Simulation summary

Task: estimate the DFT (r2SCAN) result for ordered Sc-for-Ga substitution (1 per 8 Ga sites) in gallium nitride GaN (space group P63mc, hexagonal) (wurtzite, charge-neutral Ga7ScN8 supercell, space group P3m1) (remark: good to about 1 Å³).
Answer: solute-induced change in volume ΔV per atom of scandium, referenced to the pure matrix 5.7 Å^3